GaScYN3 (P3m1, #156) by DFT-PBEsol => calculated band gap 0.72 eV
SnTiSi2O8 (P3, #143), P3 order with 25% unlike pairs by DFT-PBE => calculated band gap 3.44 eV
Cd2CaAs2 (P-3m1, #164), -1.5% biaxial strain in the (0001) plane, other dimensions held by HSE06@PBE => calculated band gap 0.90 eV
TiSnO2S (Pmm2, #25), at 5 GPa by optB88-vdW => calculated band gap 0.00 eV
Ruddlesden-Popper Sr2ZrO4 (I4/mmm), -0.5% uniaxial strain along [110] by revPBE => calculated band gap 3.29 eV
MgMn3V4O12 (Im-3) by DFT-PBE => calculated band gap 0.00 eV
NbInO2Te2 (P2_1, #4), +2% uniaxial strain along [001] by HSE06@PBE => calculated band gap 0.93 eV
GeSi5C6 (P3m1, #156), -3% biaxial strain in the (0001) plane by GFN1-xTB (tight binding) => calculated band gap 2.13 eV
InSbSeTe2, nanosheet, on the lattice of BiSbSeTe2 by HSEsol => calculated band gap 1.06 eV
ordered Hf0.8Ti0.2N (C2/m, #12), +3% shear strain between [010] and [001] by DFT-PBEsol => calculated band gap 0.00 eV
AgAlS2 (silver aluminum sulfide) (Pm, #6) by DFT-PBEsol => calculated band gap 0.00 eV [measured: AgAlS2 (chalcopyrite, I-42d): band gap = 3.13 eV]
layered hexagonal scandium nitride by AM05 => calculated band gap 0.32 eV [measured: ScN (Fm-3m): band gap = 0.9 eV]